Simulation summary

compound, space group, case, functional, result
HgTe, #216, "Zn_{Hg}, 1 in every 16 substituted", PBEsol, lattice constant a 6.497 Å; mean dopant–neighbour distance over the 4 closest atoms 2.658 Å; relative change in volume per atom -1.319 %
InGaAl2O6, P-3m1, "Cd substituting for Al, 1 in 8", PBEsol, lattice constant a 3.205 Å; length of lattice vector c 11.92 Å; mean dopant–neighbour distance over the 5 closest atoms 2.090 Å; relative change in volume per atom 3.331 %
Zn₃MgO₄, #156, "La_{Mg}, 1 in every 4 substituted", PBEsol, substitutional energy 0.28 eV
Fe4Co, R-3m, "(0001) surface, 8.2 Å film", PBE, E_surf 2.79 J/m^2
chalcopyrite MgSiP₂, -, -, PET-OMat-S (machine-learned potential), Hill shear modulus 33.20 GPa; Young's modulus (Voigt–Reuss–Hill average) 85.97 GPa; second-order elastic constant C11 116.4 GPa; second-order elastic constant C12 49.42 GPa; second-order elastic constant C13 58.60 GPa; second-order elastic constant C33 75.04 GPa
Zn₃STe₂, #156, -, PBEsol, lattice constant a 4.127 Å; length of lattice vector c 10.09 Å
MgHgTe₂, #160, -, r²SCAN, E_f -0.62 eV per atom
GaAlIn₂O₆, #8, "Ga_{In}[0] (site 1 of 2), 30-site supercell", HSE06@PBE, calculated largest E_g near the Fermi energy 3.687 eV; calculated HOMO-LUMO energy gap ΔE_HL 3.687 eV
Al₃Cu₂Ni, #164, "(10-10) slab, thickness t = 7.1 Å", PET-OMat-S (machine-learned potential), E_surf 1.29 J/m^2
SnSiGe₂S₄Se₄, #6, "Sn_{S}[0] (next to 2 Ge and 1 Si), pure-element reservoirs, 24-atom supercell", r2SCAN+D3(BJ), E_form 0.82 eV
AlGa₂InAsN₃, #8, -, LDA, density of states within about 0.4 eV of the Fermi energy 0.083 states/eV per atom
Al₂CTe, #160, "(11-20) slab, thickness t = 7.2 Å", PBEsol, valence band maximum below the vacuum level 4.71 eV
Ge₄SSeTe₂, #6, "2D form, 2-layer", HSE06@PBE, "calculated direct gap E_g,dir 0.698 eV"
CdSiBi₂, #122, "(110) slab, thickness t = 4.6 Å", PBEsol, E_surf 0.36 J/m^2
Pb₆SiO₈, #186, "Liᵢ[0], 30-site supercell", r²SCAN, calculated largest E_g near the Fermi energy 2.502 eV; calculated HOMO-LUMO energy gap ΔE_HL 0.000 eV
MoVS2Se2, P3m1, -, r²SCAN, density of states within about 0.4 eV of the Fermi energy 0.156 states/eV per atom; spin polarisation in the vicinity of the Fermi level -36.86 %; largest single-site spin moment (m_max) 0.947 Bohr magnetons